crystal & symmetry & theory & remark & energy of formation [eV per atom] \\
\hline
GeSi$_{11}$ & P-4m2, tetragonal & PET-OMat-S (machine-learned potential) & - & 0.01 \\
CdSc$_3$N & Pm-3m, cubic & MACE-MPA-0 (machine-learned potential) & - & -1.01 \\
CsK3H3Br & Pmmm & PBEsol & - & -0.58 \\
Pt$_3$In$_2$Te$_2$ & R-3m, rhombohedral & HSE06 & doubtful: it includes the strain energy of another functional's geometry & -0.42 \\